Simulation summary

* LaAuS2 (Pmma), neutral Au-on-La antisite, 32-atom cell, from the pure elements: DFT-HSE06 (remark: doubtful: it includes the strain energy of another functional's geometry) defect formation energy 8.26 eV
* Sr$_{2}$CaPd$_{4}$Sb$_{3}$ (C222, No. 21), gold dopant on a palladium site (site 2 of 3), sublattice concentration 1/12: DFT-r2SCAN a-axis lattice constant 6.546 Å, lattice parameter b 6.553 Å, unit-cell edge length c 11.23 Å, doped-site bond distance d$_{avg}$, averaged over the 4 nearest neighbours 2.774 Å, ΔV$_{atom}$/V$_{atom}$ 0.733 %
* Ga$_{2}$Se$_{3}$ (I4$_{1}$md, No. 109), neutral selenium vacancy defect (3-fold site), 40-atom cell, Ga-rich growth conditions: DFT-HSE06 defect formation energy 1.19 eV
* Hf$_{4}$Zr$_{2}$TiN$_{7}$ (R3m, No. 160): DFT-r2SCAN a-axis lattice constant 3.185 Å, unit-cell edge length c 54.76 Å
* Sc$_{4}$AsS$_{2}$ (P2$_{1}$/m, No. 11), silicon dopant on an arsenic site, sublattice concentration 1/4: DFT (LDA) density of states within about 0.4 eV of the Fermi energy 0.632 states/eV per atom
* CuAuO$_{2}$ (P6$_{3}$/mmc, No. 194), (10$\bar{1}$0)-oriented surface, 10.3 Å thin film: DFT-HSE06 magnetic moment per atom 0.10 μB/atom
* PrLiIn$_{5}$ (P4/mmm, No. 123): optPBE-vdW magnetic moment per atom 0.35 μB/atom
* Nb$_{2}$VW (P4/mmm, No. 123), manganese dopant on a vanadium site, sublattice concentration 1/8: MACE-MPA-0 (machine-learned potential) (remark: not the ground state) energy of substitution -0.38 eV
* Sc$_{3}$Ga (Pm$\bar{3}$m, No. 221): SevenNet-l3i5 (machine-learned potential) incompressibility 69 GPa
* SiO2 (I41/amd), N substituting for O (site 1 of 3), 3.12% N: DFT-r2SCAN net spin magnetisation per cell 1 μB, largest atomic spin magnetic moment 0.606 μB
* K2OsBr6 (C2/m), (001) surface, 17.8 Å film: DFT-r2SCAN γ$_{surf}$ 0.08 J/m^2
* ZrTa$_{3}$Al$_{2}$C$_{2}$ (P3m1, No. 156), (11$\bar{2}$0)-oriented surface, 6.2 Å thin film: r²SCAN+SOC (remark: doubtful: it includes the strain energy of another functional's geometry) γ$_{surf}$ 2.65 J/m^2
* Fe$_{4}$Pt$_{2}$Pd$_{2}$GaSi$_{2}$Ge (I4mm, No. 107): DFT-PBEsol mean atomic volume 13.2 Å3/atom
* ZnInSn (F$\bar{4}$3m, No. 216), (110)-oriented surface, 9.3 Å thin film: DFT-r2SCAN (remark: doubtful) density of states within about 0.2 eV of the Fermi energy 0.450 states/eV per atom
* Y2Pt3PdGe4 (P-4m2): DFT-PBEsol density of states within about 0.4 eV of the Fermi energy 0.492 states/eV per atom
* MgZn$_{2}$Te$_{3}$ (I$\bar{4}$m2, No. 119), (100)-oriented surface, 8.7 Å thin film: WC E$_{vac}$ − E$_{CBM}$ 3.54 eV
* Fe$_{5}$Al$_{3}$ (Im$\bar{3}$m, No. 229), neutral iron-on-aluminum antisite defect, 32-atom cell, Al-rich growth conditions: DFT-PBEsol defect formation energy 1.37 eV
* KLaGeSe$_{4}$ (P2$_{1}$, No. 4), neutral selenium vacancy defect (site 1 of 4), 28-atom supercell, elemental reference states: mBEEF (remark: doubtful: it includes the strain energy of another functional's geometry) defect formation energy 1.55 eV
* Mg$_{2}$RuPt$_{9}$ (P4/mmm, No. 123), neutral boron interstitial defect, 24-atom supercell, elemental reference states: PET-OMAD-S (machine-learned potential) defect formation energy 0.29 eV
* L10 VRh, (101)-oriented surface, 8.7 Å thin film: DFT-PBEsol WF 4.86 eV
* Ni$_{2}$Al$_{5}$, (001) film, around 10 angstroms thick, outermost aluminum swapped out for gallium: DFT-HSE06 density of states within about 0.2 eV of the Fermi energy 0.305 states/eV per atom
* Au$_{2}$SnSb (R3m, No. 160), (11$\bar{2}$0)-oriented surface, 8.3 Å thin film: vdW-DF-cx density of states within about 0.2 eV of the Fermi energy 0.452 states/eV per atom
* MgSnSi2O6 (R3), sheet, 2 layers: SevenNet-l3i5+D3(BJ) (machine-learned potential) cleaving energy 0.32 J/m^2
* BaV$_{2}$O$_{6}$ (C2/m, No. 12), neutral vanadium vacancy defect, 27-atom supercell: DD-r²SCANH (remark: doubtful) theoretical largest energy gap near the Fermi level 2.262 eV
* Ni$_{5}$Pt$_{3}$Si$_{4}$ (I$\bar{4}$2m, No. 121): DFT-PBEsol density of states within about 0.4 eV of the Fermi energy 0.428 states/eV per atom, VRH shear modulus G 49.35 GPa, VRH-averaged elastic modulus E 136.9 GPa, highest phonon frequency at q = 0 for the cell used in the calculation 426.9 1/cm, Pt$_{2}$Si–Ni$_{2}$Si mixing energy (I4/mmm endmembers as reference) -22.85 meV/atom, ν$_{VRH}$ 0.387
* LaYO$_{3}$ (R$\bar{3}$, No. 148): DFT-r2SCAN formation energy -3.79 eV/atom
* KAuCdSe$_{2}$ (P$\bar{1}$, No. 2), calcium dopant on a potassium site, sublattice concentration 1/6: DFT-PBEsol energy of substitution -0.10 eV
* CrCo$_{4}$ (I4/m, No. 87), (001)-oriented surface, 3.4 Å thin film: DFT-PBEsol (remark: doubtful: the cells may be in different spin or electronic states, so their differences needn't come from the stated change) γ$_{surf}$ 3.41 J/m^2
* Ti$_{3}$Co$_{2}$Al$_{3}$ (P$\bar{6}$2m, No. 189): PET-OMat-S (machine-learned potential) lowest optical phonon frequency at Γ (imaginary shown as negative) 153.6 1/cm
* Ti$_{3}$Fe$_{8}$Al (P3m1, No. 156), tantalum dopant on a titanium site (next to 1 Al, 12 Fe and 3 Ti), sublattice concentration 1/9: DFT-PBEsol density of states within about 0.4 eV of the Fermi energy 1.178 states/eV per atom, spin polarization near the Fermi level -5.90 %, net spin magnetisation per cell 18.15 μB, largest atomic spin magnetic moment 1.186 μB
* BeCd$_{4}$Se$_{4}$S (I$\bar{4}$, No. 82): DFT-r2SCAN mean atomic volume 25.4 Å3/atom
* ZnGa$_{4}$As$_{4}$S (R3m, No. 160), (11$\bar{2}$0)-oriented surface, 7.9 Å thin film: r²SCAN+D3(BJ)-ATM γ$_{surf}$ 0.78 J/m^2